First-principles data

crystal & system & functional & remark & ΔE_form with CH4, NH3 and H2 gases as the energy reference [eV] \\
\hline
Me-amd adsorbed on Ru(10-15) & Me-amd: N,N'-dimethylacetamidinate & rev-vdW-DF2 & this method missed its lab check & 1.92 \\